DFT results

Formula  Space group  Theory  Remark  Enthalpy of mixing ΔH_mix from the F-43m end members FeIrMnGa and FeIrMnAl [meV per atom]
Al3 Fe4 Ga1 Ir4 Mn4  P-43m  DFT-HSE06  doubtful  -4.668